Computed values

With r2SCAN+D3(BJ)-ATM, we obtain for Sc3Zn4Si2 (P-62m) a cell volume per atom of 16.2 Å³/atom.

With r2SCAN, we obtain for Sn$_{3}$Ga$_{12}$Sb$_{6}$Te$_{2}$S (Fmm2, #42) a bulk elastic modulus of 48 GPa.

Calculations on a neutral Zn vacancy defect ($\mathrm{v_{Zn}}$) (next to 4 Se) in ordered Cd$_{0.25}$Zn$_{0.75}$S$_{0.5}$Se$_{0.5}$ (P$\bar{4}$m2, #115) (32-atom cell, from the pure elements) with PBEsol+D3 (remark: doubtful: it includes the strain energy of another functional's geometry) yield a formation energy E$_{f}$ of 3.32 eV.

Calculations on a neutral Sn-on-Ge antisite defect ($\mathrm{Sn_{Ge}}$) (site 4 of 5) in ordered Sn$_{0.125}$Ge$_{0.875}$Se$_{0.875}$Te$_{0.125}$ (Pmm2, #25) (32-atom cell, from the pure elements) with HSE06 (remark: doubtful: it includes the strain energy of another functional's geometry) yield a formation energy E$_{f}$ of -0.15 eV.

With SevenNet-l3i5 (machine-learned potential), we obtain for AgSbO$_{2}$ (P2$_{1}$/m, #11) a Hill shear modulus of 10.24 GPa, a VRH-averaged elastic modulus E of 27.00 GPa, a highest phonon frequency at q = 0 for the cell used in the calculation of 623.5 cm⁻¹, a Poisson's ratio (Voigt–Reuss–Hill average) of 0.319, a speed of sound (longitudinal, polycrystalline) of 2.567 km/s and a polycrystalline shear wave velocity of 1.324 km/s.

Experimentally, ZnLi2SiS4 (orthorhombic) has a band gap of 3.9 eV. With LDA, we obtain for ZnLi$_{2}$SiS$_{4}$ (C2, #5) a theoretical bandgap energy of 3.17 eV.

With HSE06, we obtain for In2Ti2O7 (C2/m) an a of 6.471 angstrom, a unit cell dimension b of 9.080 angstrom, a lattice parameter c of 5.204 angstrom, a volumetric mass density of 4.834 g/cc, a mean nearest-neighbour distance of 1.877 angstrom and a cell angle beta (conventional cell) of 100.7 degrees.

Calculations on Ag$_{3}$ZrSc$_{4}$ (P4/mmm, #123) with PBEsol yield a near-Fermi-level density of states (DOS, window half-width ≈ 0.4 eV) of 1.090 states/eV per atom.

Calculations on a two-dimensional crystal of ordered W$_{0.2}$Mo$_{0.8}$S$_{0.8}$Se$_{1.2}$ (Cm, #8) (1 layer) with r2SCAN+D3(BJ) (remark: doubtful) yield a CBM depth below vacuum of 4.18 eV.

With SG4, we obtain for P substituting for Se in Ca4N2Se (Cmcm) (1 in 4) a theoretical largest energy gap near the Fermi level of 0.721 eV and a theoretical highest occupied to lowest unoccupied eigenvalue gap of 0.000 eV.

Calculations on a (100)-oriented Ni$_{4}$PtCo$_{2}$ surface (Imm2, #44) (3.8 Å film) with r2SCAN yield a near-Fermi-level density of states (DOS, window half-width ≈ 0.2 eV) of 0.906 states/eV per atom, a DOS spin polarization near E$_{F}$ of -66.42 % and a highest spin moment of any atom of 2.239 μ_B.

Calculations on InLiSi$_{2}$O$_{6}$ (C2/c, #15) with HSE06 yield a theoretical bandgap energy of 5.68 eV.

With EAM (force field), we obtain for ordered Zr$_{0.75}$Ti$_{0.25}$PtPd$_{2}$ (I4/mmm, #139) a polycrystalline shear wave velocity of 1.457 km/s and a Debye temperature from elastic constants of 192.4 K.

With r2SCAN+D3(BJ)-ATM, we obtain for AlIn$_{2}$NAs$_{2}$ (P3m1, #156) a near-Fermi-level density of states (DOS, window half-width ≈ 0.2 eV) of 0.099 states/eV per atom.

With r2SCAN, we obtain for the (11-20) surface of SrZnSi (P63/mmc) (8.5 Å film) a mean nearest-neighbour distance of 2.624 angstrom, an extent of the slab's atomic coordinates along the surface normal of 6.486 angstrom and a shortest interatomic distance of 2.321 angstrom.

With r2SCAN, we obtain for a (11$\bar{2}$0)-oriented AgPd surface (P$\bar{6}$m2, #187) (5.6 Å film) a near-Fermi-level density of states (DOS, window half-width ≈ 0.2 eV) of 0.633 states/eV per atom.

With HSE06, we obtain for a neutral Nb vacancy in Nb6PtAl (Pm-3) (32-atom cell) a near-Fermi-level density of states (DOS, window half-width ≈ 0.4 eV) of 0.839 states/eV per atom.

With r2SCAN, we obtain for the (010) surface of CuHgSI (Pna21) (12.5 Å film) an ionization energy of 5.36 eV.

With PBEsol, we obtain for Nb substituting for Ta (site 3 of 3) in Ta3WO6 (R3) (1 in 12) a substitution energy of -0.39 eV.

Calculations on a (010)-oriented Ag$_{3}$Au$_{2}$ surface (Fdd2, #43) (10.5 Å film) with r2SCAN yield a theoretical bandgap energy of 0.00 eV.

Calculations on a neutral La vacancy defect ($\mathrm{v_{La}}$) in Ni$_{4}$La$_{2}$MgSb$_{3}$ (P$\bar{4}$m2, #115) (30-atom cell, from the pure elements) with TM (remark: doubtful: it includes the strain energy of another functional's geometry) yield a formation energy E$_{f}$ of 4.61 eV.

With vdW-DF2, we obtain for a (110)-oriented Zn$_{2}$Ag$_{6}$Au surface (C2/m, #12) (11.4 Å film) a work function of 4.63 eV.

Calculations on Cd$_{5}$Sc$_{6}$Si (Cmmm, #65) with N12 (remark: doubtful: it includes the strain energy of another functional's geometry) yield an E$_{f}$ of -0.33 eV atom⁻¹.

With PBEsol, we obtain for a Mn-for-Co substitution ($\mathrm{Mn_{Co}}$) (site 1 of 3) in Cu$_{4}$NiCo$_{3}$ (P3m1, #156) (16.7% Mn) a near-Fermi-level density of states (DOS, window half-width ≈ 0.4 eV) of 1.004 states/eV per atom, a DOS spin polarization near E$_{F}$ of -42.82 %, a total magnetic moment per cell of 8.936 μ_B and a highest spin moment of any atom of 1.595 μ_B.

With PET-OMat-S (machine-learned potential), we obtain for CuInSeS (Cc) a cell volume per atom of 23.5 Å³/atom.

With r2SCAN, we obtain for a Mg-for-Zn substitution ($\mathrm{Mg_{Zn}}$) (next to 4 Nb and 8 Zn) in Zn$_{6}$NbZr (P4/mmm, #123) (1 in 24) a near-Fermi-level density of states (DOS, window half-width ≈ 0.4 eV) of 0.495 states/eV per atom.

Calculations on a (100)-oriented Co$_{3}$FeSc$_{4}$ surface (I4/mmm, #139) (4.3 Å film) with PBEsol yield a surface formation energy of 1.70 J m⁻².

Calculations on a (110)-oriented ordered Ag$_{2}$Te$_{0.5}$Se$_{2.5}$ surface (I4/m, #87) (6.2 Å film) with optB88-vdW yield a work function of 5.32 eV.

Calculations on Al$_{2}$ZnY$_{8}$ (C2/m, #12) with MS-PBEl yield a theoretical bandgap energy of 0.00 eV.

With TASK, we obtain for a (110)-oriented ordered PbS$_{0.5}$Se$_{0.5}$ surface (I4$_{1}$/amd, #141) (10.6 Å film) a CBM depth below vacuum of 3.39 eV.

With r2SCAN, we obtain for a (110)-oriented Y$_{2}$MgCa surface (P4/mmm, #123) (7.9 Å film) a near-Fermi-level density of states (DOS, window half-width ≈ 0.2 eV) of 1.295 states/eV per atom.

With HSE06, we obtain for a (110)-oriented RuMo$_{2}$V$_{3}$ surface (P4/mmm, #123) (6.4 Å film) a work function of 4.76 eV.